Simulation summary

Compound, Space group, System, Theory, Remark, Result
the gas-phase reaction CH3N(CH3)CHCHN(CH3)CH3 → CH3N(CH3)CHCHNCH3 + CH3, -, -, a collision-limit estimate on ωB97M-V//PBE0-D3(BJ) with Lindemann falloff, not checked against measurements, "log10 of an upper bound on the rate constant in s⁻¹ (300 °C, in 100 Pa of N2) -2.2"
underdense amorphous InGaZnO4 of density 5.24 g/cm³, -, "O atom (bonded to 1 In and 3 Zn; 3.53 Å from the defect) at an O vacancy (charge 0; the missing O was bonded to 2 In and 2 Zn; nearest metals In at 1.8 Å, In at 2.2 Å, Zn at 2.5 Å and Zn at 2.6 Å)", LAK on r2SCAN geometries, "such values missed their lab check; a learned potential made the glass; the sign means little, as η is near 1", quadrupole coupling C_Q of ¹⁷O 2.95 MHz
"SrTiO3 (perovskite, 4 f.u. cell, 1 Zr in place of Ti)", -, "(111) film at -2% biaxial strain, space group P1, pseudocubic axes a ≤ b ≤ c, single domain at 0 K and fixed strain", DFT (LDA), "the same calculation in r2SCAN+rVV10 missed its lab check; for one orientation of the dopants; seems to include a switch that may be irreversible; the cell is polar, so this may be a frozen ferroelectric's response; r2SCAN+rVV10 missed a lab check of how strain shifts anatase's soft mode; omits the quantum motion that keeps real SrTiO3 non-polar", "polarization induced by 1 MV/cm (normal to the film, in the softer sense) 20.19 μC/cm²; energy density stored at 1 MV/cm (normal to the film, in the softer sense) 4.19 J/cm³"
the gas-phase dissociative ionization e⁻ + SiPhCl2 → SiCl2 + Ph⁺ + 2 e⁻, -, -, PBE0-D3(BJ)//ωB97X-D3(BJ), not checked against measurements, thermochemical threshold energy at 0 K 10.83 eV
the gas-phase dissociation SiF3(StBu)⁺ → SiF3⁺ + StBu, -, -, ωB97M-V//ωB97X-D3(BJ), not checked against measurements, dissociation energy at 0 K 3.75 eV
rs-AlN with 25 cation% Mg and 25 cation% Zr, -, "stress-free, Al24Mg12Zr12N48 SQS supercell, one configuration", DFT (r2SCAN), not checked against measurements, lattice constant a 4.299 Å
Ti2CN, I41/amd, "Ag migration by the vacancy mechanism, an ordered alloy, on Ti's site, paired with a vacancy of Ti", DFT (r2SCAN), -, Bader charge of Ag (in the lowest state) -0.09 e; magnetic moment of Ag (in the lowest state) 0.0 μB; relaxation volume (in the lowest state) 5.0 Å³; shortest Ag-C distance (in the lowest state) 2.24 Å; shortest Ag-N distance (in the lowest state) 2.43 Å; shortest Ag-Ti distance (in the lowest state) 2.65 Å
aqueous-phase Si–H bond breaking induced by the OH⁻ ion in the Si native-oxide model cluster Si(OSiH3)2(SiH3)–H, -, "associative pathway, 3 additional explicit waters, etchant concentration 1 mol/L", ωB97M-V/C-PCM//B3LYP-D4, this method missed its lab check, "Gibbs energy of the reactant complex relative to the separated reactants (25 °C) 42.7 kJ/mol; Gibbs energy of the first transition state relative to the separated reactants (Si-O forms and H transfer, 25 °C) 36.4 kJ/mol; Gibbs energy of the intermediate relative to the separated reactants (adduct, 25 °C) -2.9 kJ/mol; Gibbs energy of the second transition state relative to the separated reactants (Si-H breaks and 2 H transfers, 25 °C) 23.4 kJ/mol; Gibbs energy of the product complex relative to the separated reactants (25 °C) -111.4 kJ/mol"
orthorhombic (Pca2_1) Hf0.5Zr0.5O2(001) ferroelectric capacitor with Mo(110) electrodes at zero bias, -, "8 cation planes thick, ordered alloy, bcc Mo strained to fit the film, abrupt single-domain model, polarization counted from cubic fluorite, with 1/6 O removed for each outermost cation at its top interface, at the top electrode", RPBE on r2SCAN+rVV10 geometries, the same calculation in r2SCAN+rVV10 missed its lab check; includes any change in the interface's bonding, change in the electron barrier on polarization switching (pointing away from the electrode minus toward it) 0.17 eV
layer of F adatoms on the (0001) surface of Ti5Si3 with mixed Si-Ti termination, -, lateral cell area: 1.44 nm², optB88-vdW//rev-vdW-DF2, not checked against measurements; lies above a mixture of thinner and denser layers in rev-vdW-DF2; its magnetic state may differ from rev-vdW-DF2's; the program warned about an electronic state, "mean formation energy per adsorbate (10.4 per nm², against F2(g)) -4.16 eV"
4H-SiC, -, "F_i–F_i, 4H polytype, charge -1, spin 1/2, about Cs symmetry, nucleus: C with 3 Si at 1.81 to 1.86 Å, with the most spin", hybrid DFT (HSE06), this charge is never the stable one, principal ¹³C hyperfine value (smallest in size) 13.7 MHz; principal ¹³C hyperfine value (middle in size) 14.0 MHz; principal ¹³C hyperfine value (largest in size) 222 MHz; core-polarization part of the isotropic ¹³C hyperfine coupling -81.3 MHz
polar Pca2₁ ZrO2 with cation-site Sc and anion-site Cl fractions of 3.12% and 1.56% respectively, -, "stress-free, one Zr31ScO63Cl SQS, monodomain, 1 = long axis, 3 = polarization direction with fluorite as the nonpolar reference", DFT (LDA), not checked against measurements, elastic constant C11 394 GPa; elastic constant C22 380 GPa; elastic constant C33 357 GPa; elastic constant C23 128 GPa; elastic constant C13 120 GPa; elastic constant C12 162 GPa
OsAl, Pm-3m, "randomly located aluminum vacancy defects (V_Al), concentration 12% on the aluminum sublattice, 6.1 per 100 sites overall, frozen ions, orientationally averaged", PBEsol + Kubo-Greenwood, "not checked against measurements; spin-orbit coupling, which is left out, would probably raise it", residual resistivity 42.4 μΩ cm; residual resistivity per defect concentration 6.9 μΩ cm per % of sites
CHCHCCCH adsorbed on the Co/Si-terminated CoSi(100) surface, -, -, optB88-vdW//rev-vdW-DF2, the same calculation in rev-vdW-DF2 missed its lab check, formation energy (against CH4(g) and H2(g)) 6.37 eV
otherwise uncovered silicon (001) surface with 2×1 periodicity, -, "reaction Cl* + H* → HCl(g) (recombinative desorption) at the two atoms of one dimer (Si-Cl and Ge-H), lateral cell area of 2.36 nm²", HSE06-D3(BJ)//r2SCAN+rVV10, r2SCAN+rVV10 missed its lab check on barriers; a lower path may exist; no saddle was found, activation barrier 2.42 eV
β-Si3N4, P63/m, "V_N, 3-fold Si-coordinated N site, mean distance 1.74 Å, total magnetic moment 1 μB for q = 0 and 0 μB for q = -1, metastable configuration for q = 0", HISS, this method missed its lab check, transition level above valence band (0/-1) 3.58 eV; transition level below conduction band (0/-1) 3.05 eV
the reaction SiBrCl3* → SiCl3* + Br* on Si-terminated tetragonal WSi2(112), -, -, r2SCAN+rVV10//rev-vdW-DF2, not checked against measurements, reaction energy (each species adsorbed separately) -1.72 eV
P segregant at the N-terminated Rh(111)/TiN(111) coincidence interface, -, "1 solute per 1.00 nm², 16:13 surface unit cell match, twist angle 13.9°, TiN strain -0.4% and -0.4%", DFT (r2SCAN), "not checked against measurements; an idealized interface, with no sites tried inside the TiN; the host has moments that may be an artifact", free-surface segregation energy from a substitutional site in bulk Rh (negative if bound) (solute on the Rh fracture surface) -1.90 eV
amorphous Ga-Zn mixed oxide with a molar Ga-to-Zn ratio of 1:5, -, "O atom (bonded to 4 Zn; 3.21 Å from the defect) at an O vacancy (charge +2; the missing O was bonded to 4 Zn; nearest metals Zn at 2.4 Å, Zn at 2.5 Å, Zn at 2.5 Å, Zn at 2.7 Å and Zn at 3.6 Å)", LAK on r2SCAN geometries, such values missed their lab check; a learned potential made the glass, quadrupole coupling C_Q of ¹⁷O -2.39 MHz
CH3CH(CH3)NC(CH3)NC(CH2)CH3 + O → CH3CH(CH3)NC(CH3)NC(CH2)CH2 + OH reaction with all species adsorbed on Cu(111), -, -, r2SCAN+rVV10//rev-vdW-DF2, the same calculation in rev-vdW-DF2 missed its lab check, activation barrier from the separately adsorbed reactants 0.44 eV
gaseous ZnMe2(py), -, name: dimethyl(pyridine)zinc, binary-encounter-Bethe (BEB) theory on Hartree-Fock orbitals with an ωB97M-V threshold, not checked against measurements, total electron-impact ionization cross section at 10 eV 0.305 Å²; total electron-impact ionization cross section at 12 eV 1.23 Å²; total electron-impact ionization cross section at 15 eV 3.28 Å²; total electron-impact ionization cross section at 20 eV 7.45 Å²; total electron-impact ionization cross section at 30 eV 13.8 Å²; total electron-impact ionization cross section at 50 eV 19.3 Å²
gas-phase dissociation SnH3(OiPr)⁺ → SnH2(OiPr)⁺ + H, -, -, ωB97M-V//ωB97X-D3(BJ), not checked against measurements, dissociation energy at 0 K 1.37 eV
gaseous InF3(SMe2), -, name: (dimethyl sulfide)trifluoroindium, binary-encounter-Bethe (BEB) theory on Hartree-Fock orbitals with an ωB97M-V threshold, not checked against measurements, peak total electron-impact ionization cross section 14.1 Å²; electron energy at the peak of the ionization cross section 96 eV
CoSi2, Fm-3m, Cu_i, RPBE, not checked against measurements, "formation energy relative to that of Cu's most stable site (extreme Co-rich limit, where a native defect costs no energy) 0.29 eV; formation energy relative to that of Cu's most stable site (extreme Si-rich limit, where a native defect costs no energy) 1.20 eV; formation energy relative to that of Cu's most stable site (chemical potentials midway between their two extremes) 0.75 eV"
amorphous In-Ga-Zn-O (In:Ga:Zn = 3:1:2), -, "In atom (neighbours O at 2.02, 2.07, 2.08, 2.22 and 2.33 Å; nearest metal Zn at 2.99 Å; 2.72 Å from the defect) at interstitial H (charge +1; as a hydroxyl; nearest metals In at 2.6 Å, In at 2.7 Å, In at 2.7 Å, Zn at 2.9 Å and Ga at 3.0 Å)", HSE06 on r2SCAN geometries, "such values missed their lab check, which had only other elements; a learned potential made the glass; the structure isn't a minimum in HSE06", quadrupole coupling C_Q of ¹¹⁵In 205 MHz; field-gradient asymmetry η 0.71
gaseous ZnMe(SiMe3), -, name: methyl(trimethylsilyl)zinc, ωB97M-V//ωB97X-D3(BJ), not checked against measurements, vertical ionization energy 8.30 eV; adiabatic ionization energy 7.73 eV
Au, Fm-3m, "free-standing 3.1 nm thick (100) film, 15 atomic layers", DFT (r2SCAN), -, relaxed interlayer spacing (layers 1 and 2 from the top) 2.022 Å; relaxed interlayer spacing (layers 2 and 3 from the top) 2.057 Å; relaxed interlayer spacing (layers 3 and 4 from the top) 2.057 Å
gaseous Cr(CO)4, -, name: tetracarbonylchromium, ωB97M-V//ωB97X-D3(BJ), -, electronic energy of the quintet relative to the singlet 0.32 eV
amorphous In-Ga-Zn-O (In:Ga:Zn = 1:1:2), -, "Ga atom (bonded to 4 O; 3.93 Å from the defect) at an O vacancy holding one H (charge -1; as H on metal; the missing O was bonded to 1 In and 2 Zn; nearest metals Zn at 1.9 Å, Zn at 2.3 Å, Zn at 2.9 Å, In at 2.9 Å and Zn at 3.3 Å)", HSE06 on r2SCAN geometries, "such values missed their lab check; a learned potential made the glass; it may ionize in a larger cell; metals trap two of the electrons, and in HSE06 such forms are almost never as stable as charge +1; includes a lasting rearrangement of the glass", quadrupole coupling C_Q of ⁷¹Ga 18.6 MHz
amorphous In-Zn mixed oxide with a molar In-to-Zn ratio of 1:1, -, "O atom (neighbours Zn at 1.92 Å (which has 4 O), Zn at 2.02 Å (4 O), Zn at 2.07 Å (4 O), In at 2.16 Å (5 O)), undefected host, quenched structure no. 1", HSE06 ΔSCF on r2SCAN geometries, not checked against measurements; a learned potential made the glass, core-level O 1s binding-energy shift (relative to its element's mean in the defect-free film) 0.41 eV
V_Si near the interface of a pseudomorphic Si0.5Ge0.5 epilayer on Si(001), -, "d_int = 4.9 Å in Si0.5Ge0.5 (interface #1), 1NN shell: 2 Ge, 2 Si", hybrid DFT (HSE06), one site in one model, "net spin moment (charge state -1) 1 μB; shortest distance across the vacancy, Si-Si (charge state -1) 2.74 Å; largest Hirshfeld spin of one atom, on Ge (charge state -1) 0.17 μB"
the gas-phase dissociative electron attachment e⁻ + BHEt2 → BEt2 + H⁻, -, -, ωB97M-V//ωB97X-D3(BJ), not checked against measurements, thermochemical threshold energy at 0 K 3.69 eV